## 4H-SiC (space group P63mc), N on C's site next to interstitial O, 4H polytype, charge +1, Cs symmetry, local vibrational mode: the 2nd highest of 2, in a phonon gap
r²SCAN results
fraction of the mode's kinetic energy localized on the defect's N atom: 0.39
squared amplitude of the normalized mass-weighted eigenvector on a nearby C atom (larger value of 2 such atoms): 0.15
fraction of the mode's kinetic energy on a nearby C atom (smaller contribution of 2 such atoms): 0.10
kinetic energy fraction of the mode localized on the larger contributor of the 2 Si neighbors at 1.82 Å from the defect N: 0.07
lower of the kinetic energy distribution (KED) fractions for the 2 silicon atoms 1.82 Å from the defect's nitrogen: 0.07
polar angle θ of the displacement relative to c (defect N): 87 degrees

## diamond cubic Si (space group Fd-3m), F-O pair (F_i–O_i), charge -1, Cs symmetry, local vibrational mode: the 2nd highest of 2
r²SCAN results
kinetic energy fraction of the mode localized on the larger contributor of the 2 Si neighbors at 1.65 Å from the defect O: 0.34
lower of the kinetic energy distribution (KED) fractions for the 2 silicon atoms 1.65 Å from the defect's oxygen: 0.33
fraction of the mode's kinetic energy localized on the defect's O atom: 0.30
vibration angle of the defect's O atom from a ⟨111⟩ direction: 11 degrees